Simulation summary

When orthorhombic SnNiCuAg in Pmm2 is calculated with DFT-PBEsol, the cell volume per atom is 14.8 Å³ per atom.